YZn₂ (Imma)
functional: HSE06 hybrid DFT
transverse sound velocity v_t of the polycrystalline aggregate: 2.735 km s⁻¹
θ_D from the mean sound velocity: 330.4 K

IrRh5Co4 (Cmmm)
functional: r2SCAN meta-GGA
remark: not the ground state; doubtful
transverse sound velocity v_t of the polycrystalline aggregate: 2.899 km s⁻¹
θ_D from the mean sound velocity: 410.0 K

SrCa₂O₃ (Immm)
functional: DFT (PBEsol)
transverse sound velocity v_t of the polycrystalline aggregate: 2.643 km s⁻¹
θ_D from the mean sound velocity: 355.4 K

BaSrSc₂Te₆ (Cm)
functional: r2SCAN meta-GGA
transverse sound velocity v_t of the polycrystalline aggregate: 1.612 km s⁻¹
θ_D from the mean sound velocity: 159.7 K

Ga₂Al₃Sb₅ (Imm2)
functional: r2SCAN meta-GGA
transverse sound velocity v_t of the polycrystalline aggregate: 2.659 km s⁻¹
θ_D from the mean sound velocity: 285.1 K

TaNb3Co4Si4 (P-43m)
functional: SevenNet-0 (machine-learned potential)
transverse sound velocity v_t of the polycrystalline aggregate: 2.351 km s⁻¹
θ_D from the mean sound velocity: 321.7 K

Lu₆CoRhNi₄ (I4/mmm)
functional: MACE-MPA-0 (machine-learned potential)
transverse sound velocity v_t of the polycrystalline aggregate: 1.977 km s⁻¹
θ_D from the mean sound velocity: 250.5 K

In5P2As3 (I-4m2)
functional: r2SCAN meta-GGA
transverse sound velocity v_t of the polycrystalline aggregate: 2.441 km s⁻¹
θ_D from the mean sound velocity: 268.9 K

BaSrH₃Cl (C2/m)
functional: DFT (PBEsol)
transverse sound velocity v_t of the polycrystalline aggregate: 2.320 km s⁻¹
θ_D from the mean sound velocity: 293.4 K

LaTaN₂O (Ima2)
functional: DFT (PBEsol)
transverse sound velocity v_t of the polycrystalline aggregate: 2.697 km s⁻¹
θ_D from the mean sound velocity: 384.1 K

Cu₃AgGe₂Se₂Te₄ (P1)
functional: PET-OMat-S (machine-learned potential)
transverse sound velocity v_t of the polycrystalline aggregate: 1.625 km s⁻¹
θ_D from the mean sound velocity: 181.9 K

CaMg₅Se₆ (C2/m)
functional: DFT (PBEsol)
transverse sound velocity v_t of the polycrystalline aggregate: 3.114 km s⁻¹
θ_D from the mean sound velocity: 371.9 K

Ga₂AlBAs₄ (P4̄2m)
functional: r2SCAN meta-GGA
transverse sound velocity v_t of the polycrystalline aggregate: 3.414 km s⁻¹
θ_D from the mean sound velocity: 412.3 K

PtGe₃Se₄Te₄ (Cm)
functional: rVV10
transverse sound velocity v_t of the polycrystalline aggregate: 1.264 km s⁻¹
θ_D from the mean sound velocity: 142.9 K

Pb2Sn2TeSSe2 (Pm)
functional: PET-OMAD-S (machine-learned potential)
transverse sound velocity v_t of the polycrystalline aggregate: 1.592 km s⁻¹
θ_D from the mean sound velocity: 173.6 K

Ru₄Ni₃PdP₄ (P4̄3m)
functional: HSE06 hybrid DFT
transverse sound velocity v_t of the polycrystalline aggregate: 3.435 km s⁻¹
θ_D from the mean sound velocity: 487.8 K

Hf₃ZrIr₄As₄ (P4̄3m)
functional: AM05
transverse sound velocity v_t of the polycrystalline aggregate: 2.273 km s⁻¹
θ_D from the mean sound velocity: 286.8 K

K₃Na₃H₄F₂ (Cm)
functional: SevenNet-0 (machine-learned potential)
transverse sound velocity v_t of the polycrystalline aggregate: 2.541 km s⁻¹
θ_D from the mean sound velocity: 319.3 K

Sc2AlN3 (P21/m)
functional: r2SCAN meta-GGA
transverse sound velocity v_t of the polycrystalline aggregate: 6.114 km s⁻¹
θ_D from the mean sound velocity: 921.4 K

Ni₃PdAg (C2/c)
functional: EAM (force field)
transverse sound velocity v_t of the polycrystalline aggregate: 1.966 km s⁻¹
θ_D from the mean sound velocity: 278.0 K

Sc6SnSi2Te3 (C2/m)
functional: PET-OMAD-S (machine-learned potential)
transverse sound velocity v_t of the polycrystalline aggregate: 2.870 km s⁻¹
θ_D from the mean sound velocity: 333.4 K

AlIn₂Se₂S₂ (C2/m)
functional: PET-OMat-S (machine-learned potential)
transverse sound velocity v_t of the polycrystalline aggregate: 2.405 km s⁻¹
θ_D from the mean sound velocity: 279.9 K

Cs₂ZnCl₂F₃ (Cmmm)
functional: HSE06 hybrid DFT
transverse sound velocity v_t of the polycrystalline aggregate: 1.705 km s⁻¹
θ_D from the mean sound velocity: 197.0 K

Hg₃Se₂Te (C2)
functional: DFT (PBEsol)
transverse sound velocity v_t of the polycrystalline aggregate: 1.253 km s⁻¹
θ_D from the mean sound velocity: 138.6 K

Fe₄Al₃Si (P4/mmm)
functional: r2SCAN meta-GGA
remark: doubtful: it relaxed to a cell whose proportions differ from the given one's by over 8%
transverse sound velocity v_t of the polycrystalline aggregate: 4.135 km s⁻¹
θ_D from the mean sound velocity: 600.3 K

Cs₂TeS₂ (Cmc2₁)
functional: HISS
transverse sound velocity v_t of the polycrystalline aggregate: 1.393 km s⁻¹
θ_D from the mean sound velocity: 138.4 K

BeZn₃Te₂S₂ (C2)
functional: MACE-MPA-0 (machine-learned potential)
transverse sound velocity v_t of the polycrystalline aggregate: 2.500 km s⁻¹
θ_D from the mean sound velocity: 292.0 K

MnPtCu2 (I4/mmm)
functional: HSE06 hybrid DFT
transverse sound velocity v_t of the polycrystalline aggregate: 2.223 km s⁻¹
θ_D from the mean sound velocity: 309.6 K

RbCN (Pmmn)
functional: DFT-LDA
transverse sound velocity v_t of the polycrystalline aggregate: 1.391 km s⁻¹
θ_D from the mean sound velocity: 163.1 K

Na6Al2As3P (Cm)
functional: DFT (PBEsol)
transverse sound velocity v_t of the polycrystalline aggregate: 2.290 km s⁻¹
θ_D from the mean sound velocity: 264.6 K

Na₂In₃Br₅ (C2/m)
functional: DFT (PBEsol)
transverse sound velocity v_t of the polycrystalline aggregate: 1.290 km s⁻¹
θ_D from the mean sound velocity: 137.3 K

Nb₄As₃P (C2)
functional: r2SCAN meta-GGA
transverse sound velocity v_t of the polycrystalline aggregate: 3.656 km s⁻¹
θ_D from the mean sound velocity: 469.1 K